Simulation summary

1. gaseous WOCl4(PMe3)⁻, doublet, anion of: tetrachlorooxo(trimethylphosphine)tungsten: ωB97X-D3(BJ) smallest Cl–W–O bond angle 94 °, largest angle subtended at W by Cl and O 162 °, smallest Cl–W–P bond angle 75 °, largest angle subtended at W by Cl and P 167 °, O-W-P bond angle 87 °
2. gaseous WOCl4(OH2)⁺, doublet, cation of: aquatetrachlorooxotungsten: ωB97X-D3(BJ) smallest Cl–W–O bond angle 79 °, largest angle subtended at W by Cl and O 100 °, bond angle ∠(O–W–O) 176 °